Computed values

| Compound | Symmetry | Method | Result | measured |
|---|---|---|---|---|
| KLiTe | P-6m2, No. 187 | r2SCAN+rVV10 | density 3.07 g/cm3; formation energy with respect to competing phases 75 meV/atom; cohesive energy 2.87 eV atom⁻¹ | - |
| ordered TaW0.5Mo0.5 | Fm-3m, No. 225 | PBEsol | density 16.23 g/cm3; density of states at the Fermi energy 0.63 per eV per atom | - |
| Zr2CdTe | Fm-3m | PBEsol | density 8.23 g/cm3; density of states at the Fermi energy 0.97 per eV per atom | - |
| AgHS | R3m, No. 160 | r²SCAN | density 4.50 g/cm3; formation energy with respect to competing phases 31 meV/atom; cohesive energy 2.84 eV atom⁻¹ | - |
| CsCo2TaS6 | P-31m, No. 162 | r²SCAN | density 4.23 g/cm3; formation energy with respect to competing phases 47 meV/atom; cohesive energy 4.48 eV atom⁻¹ | - |
| ZnSe7 | C2, No. 5 | r2SCAN+rVV10 | density 5.01 g/cm3; cohesive energy 2.71 eV atom⁻¹ | - |
| NaLa3Zn4I2 | R-3m, No. 166 | r²SCAN | density 5.59 g/cm3; formation energy with respect to competing phases 23 meV/atom; cohesive energy 2.92 eV atom⁻¹; density of states at the Fermi energy 0.24 per eV per atom | - |
| hexagonal TiB2 | - | r²SCAN | density 4.50 g/cm3; formation energy with respect to competing phases -258 meV/atom; density of states at the Fermi energy 0.12 per eV per atom | density 4.5 g/cm³ (pore-free) |
| KPbLaCl6 | P-6, No. 174 | r2SCAN+rVV10 | density 4.35 g/cm3; formation energy with respect to competing phases -5 meV/atom; cohesive energy 4.09 eV atom⁻¹ | - |
| ZrSnO4 | Pnc2, No. 30 | r²SCAN | density 6.23 g/cm3; formation energy with respect to competing phases 44 meV/atom; cohesive energy 6.15 eV atom⁻¹ | - |
| BaCrO3 | P4/mmm, No. 123 | r2SCAN+rVV10 | density 6.63 g/cm3; cohesive energy 5.57 eV atom⁻¹ | - |
| CaCu5-type LaNi5 | - | PBEsol | density 8.75 g/cm3; density of states at the Fermi energy 0.92 per eV per atom | density 8.3 g/cm³ (298 K, as-cast) |
| Hg3PoF6 | P1 | optB86b-vdW | density 7.63 g/cm3; formation energy with respect to competing phases 27 meV/atom | - |
| PdAg2Hg | P4/mmm, No. 123 | PBEsol | density 12.93 g/cm3; density of states at the Fermi energy 0.25 per eV per atom | - |
| HIO | Pnma, No. 62 | r2SCAN+rVV10 | density 3.77 g/cm3; formation energy with respect to competing phases 109 meV/atom; cohesive energy 2.71 eV atom⁻¹ | - |
| Bi2MgI2 | R-3m, No. 166 | r2SCAN+rVV10 | density 6.40 g/cm3; formation energy with respect to competing phases 35 meV/atom; cohesive energy 2.66 eV atom⁻¹; density of states at the Fermi energy 0.07 per eV per atom | - |